Computed values

HZO (HfZrO₄) [Pc], La_Hf-Sc_Hf associate, polar orthorhombic phase, Hf and Zr in alternate (001) planes, charge -1, spin 1/2, about C1 symmetry, nucleus: Sc with 7 O at 2.06 to 2.31 Å, part of the defect, 2.1 Å from the atom with the most spin | HSE06 (remark: transition-metal guests' couplings missed their lab check; this charge is never the stable one) | principal ⁴⁵Sc hyperfine value (smallest in size): -16.3 MHz | principal ⁴⁵Sc hyperfine value (middle in size): -19.1 MHz | principal ⁴⁵Sc hyperfine value (largest in size): -19.9 MHz | core-polarization part of the isotropic ⁴⁵Sc hyperfine coupling: 1.30 MHz